First-principles data

LAK gives Ag3TlZrS4 [P-43m] a hole effective mass m_h* harmonically averaged over directions of 0.861 m0. MGGAC gives ScInS2 [P63/mmc] (+1% biaxial strain in the (10-10) plane) a hole effective mass m_h* harmonically averaged over directions of 0.341 m0. HSE predicts that Ba2BiTaO6 [C2/m] (-1.5% uniaxial strain parallel to [010]) (remark: doubtful) has a hole effective mass m_h* harmonically averaged over directions of 0.402 m0. GGA-PBEsol gives Li3BiSe4 [I-42m] a hole effective mass m_h* harmonically averaged over directions of 0.474 m0. r²SCAN+D3(BJ) gives C4HN5 [P21/c] (+1.6% biaxial strain in the (010) plane) a hole effective mass m_h* harmonically averaged over directions of 6.034 m0. r²SCAN gives SrPtH4 [Immm] ([001], [100] shear strain component = +2.25%) a hole effective mass m_h* harmonically averaged over directions of 0.490 m0, an E_strain of 0.258 meV atom⁻¹ and a shearing stress of 0.298 GPa. TPSS gives Bi2Si3O9 [P63/m] (at 8 GPa) a hole effective mass m_h* harmonically averaged over directions of 1.314 m0. r²SCAN+D3(BJ) gives Sn4HfS4Se6 [P3m1] (keeping the Sn4GeS4Se6 lattice) a hole effective mass m_h* harmonically averaged over directions of 0.599 m0. rVV10 predicts that C4H10Se [P1] has a hole effective mass m_h* harmonically averaged over directions of 4.833 m0. SCAN predicts that CsHgInCl6 [P312] (remark: doubtful) has a hole effective mass m_h* harmonically averaged over directions of 4.590 m0. DFT-LDA gives CdSnO3 [R32] (remark: doubtful) a hole effective mass m_h* harmonically averaged over directions of 1.583 m0. TASK gives CS2 [R-3c] a hole effective mass m_h* harmonically averaged over directions of 2.764 m0. HLE17 gives SrPb2SnTe3S [Pm] (+2% strain along [100], no Poisson relaxation) (remark: doubtful) a hole effective mass m_h* harmonically averaged over directions of 0.235 m0. HSE predicts that YInPt2O7 [Imma] (remark: doubtful) has a hole effective mass m_h* harmonically averaged over directions of 1.478 m0. DFT-LDA gives COS [R3m] a hole effective mass m_h* harmonically averaged over directions of 3.018 m0, a shear modulus (VRH average) of 5.72 GPa, a polycrystalline Young's modulus (Hill) of 14.81 GPa, a C11 of 16.66 GPa and a C12 of 8.89 GPa. rVV10 predicts that C2Cl16Si6 [P-1] (at 3 GPa) (remark: doubtful) has a hole effective mass m_h* harmonically averaged over directions of 2.619 m0. GGA-PBEsol gives CsCl-type SrTe [Pm-3m] a hole effective mass m_h* harmonically averaged over directions of 0.250 m0 and a 50th-percentile optical transition energy of 4.137 eV. rev-vdW-DF2 predicts that Hf2Sn3S4Se6 [P3m1] (+1.5% (0001) biaxial strain) has a hole effective mass m_h* harmonically averaged over directions of 0.293 m0, an E_strain of 4.347 meV atom⁻¹ and a mean in-plane stress σ_∥ (positive = tensile) of 1.897 GPa. TPSS predicts that SrPbW2O8 [I-4] (keeping the BaSrW2O8 lattice) has a hole effective mass m_h* harmonically averaged over directions of 3.501 m0. rVV10 predicts that C2H4O2SSe [Pc] (-3% uniaxial strain along [010]) (remark: doubtful) has a hole effective mass m_h* harmonically averaged over directions of 1.583 m0. r²SCAN gives BaMgF4 [Cmcm] (+3% strain along [010], no Poisson relaxation) (remark: doubtful: two programs disagree under PBEsol) a hole effective mass m_h* harmonically averaged over directions of 7.400 m0. r²SCAN predicts that YbFCl [P4/nmm] (at 12 GPa) has a hole effective mass m_h* harmonically averaged over directions of 1.016 m0 and a 50th-percentile optical transition energy of 11.69 eV. HSE predicts that α-NiMoO4 [C2/m] (+2.4% (100) biaxial strain) (remark: doubtful) has a hole effective mass m_h* harmonically averaged over directions of 1.842 m0. r²SCAN+D3(BJ) predicts that W2MoS5Te [P3m1] has a hole effective mass m_h* harmonically averaged over directions of 0.999 m0. r²SCAN predicts that In4SiO8 [C2/m] (remark: doubtful) has a hole effective mass m_h* harmonically averaged over directions of 6.913 m0. optB88-vdW gives BeK2F4 [I-42m] a hole effective mass m_h* harmonically averaged over directions of 6.955 m0. r²SCAN predicts that InBiSb2S3Te3 [Cm] (Cm order with 100% unlike pairs) has a hole effective mass m_h* harmonically averaged over directions of 0.326 m0. GGA-PBEsol gives Ca4SnSiO8 [Cmmm] (remark: doubtful) a hole effective mass m_h* harmonically averaged over directions of 1.338 m0. rVV10 predicts that C10H5ClO3 [P-1] (remark: doubtful) has a hole effective mass m_h* harmonically averaged over directions of 6.384 m0. r²SCAN predicts that Sr2PtO4 [Cmmm] has a hole effective mass m_h* harmonically averaged over directions of 1.491 m0, a shear modulus (VRH average) of 45.62 GPa, a polycrystalline Young's modulus (Hill) of 118.5 GPa, a Hill-averaged Poisson ratio of 0.299 and a longitudinal sound speed in the polycrystalline material of 5.115 km/s. TASK gives CaAl2S4 [I422] (-1.6% uniaxial strain along [100]) (remark: doubtful) a hole effective mass m_h* harmonically averaged over directions of 1.114 m0. r²SCAN gives BaYSe2H [P4/mmm] a hole effective mass m_h* harmonically averaged over directions of 0.467 m0, a shear modulus (VRH average) of 31.06 GPa, a polycrystalline Young's modulus (Hill) of 77.57 GPa, a C11 of 130.8 GPa and a C12 of 30.90 GPa.